Calculated properties

Formula  Space group  System  Theory  Remark  Result
(001) Tl₂CdGeS₄ surface  I4̄2m  16.2 Å thick film  r²SCAN  -  average distance from each atom to its closest neighbor 2.507 Å; slab thickness between the outermost nuclei 15.84 Å; shortest nearest-neighbor distance 2.192 Å
Ga₆Te₅Se  -  Hg-on-Ga substitution (Hg_Ga) (site 2 of 6) in a sheet, on 1 of 18 sublattice sites  mBEEF  doubtful: it includes the strain energy of another functional's geometry  energy of substitution 1.2 eV
(112̄0) Pt₂AgCu₄ surface  R3m  6.7 Å thick film  GGA-PBEsol  -  near-Fermi-level density of states (DOS, window half-width ≈ 0.2 eV) 0.532 states/eV per atom
Ru₂IrSi₃  P4/mmm  -  GGA-PBEsol  -  single-crystal elastic constant C33 426.6 GPa; single-crystal elastic constant C44 110.6 GPa; VRH Poisson's ratio 0.383
Pt₂In₃  -  (0001)-oriented film, ~11 Å thick  r²SCAN  doubtful  WF 4.2 eV
(100) La₄Ag₂O surface  I4/mmm  12.4 Å thick film  r²SCAN  -  near-Fermi-level density of states (DOS, window half-width ≈ 0.2 eV) 1.067 states/eV per atom
(010) Zr₂NiCu surface  P2₁/m  4.1 Å thick film  r²SCAN  -  E_surf 1.9 J/m2
(100) FePtCu₂ surface  I4̄m2  7.4 Å thick film  vdW-DF-C09  doubtful: it includes the strain energy of another functional's geometry  E_surf 2.5 J/m2
TiCoPtGa  I-4m2  (100) surface, 5.8 Å film  HSE  -  calculated band-gap energy 0.0 eV
(010) Cs₂Cd₂SPo₂ surface  C2/m  11.8 Å thick film  HISS  -  IP 5.2 eV
Mg2Pt3Si  R-3m  Ca substituting for Mg, 1 in 8  LAK  -  near-Fermi-level density of states (DOS, window half-width ≈ 0.4 eV) 0.260 states/eV per atom
MgSe  P3₁21  -  GGA-PBEsol  -  mean atomic volume 20 Å³ per atom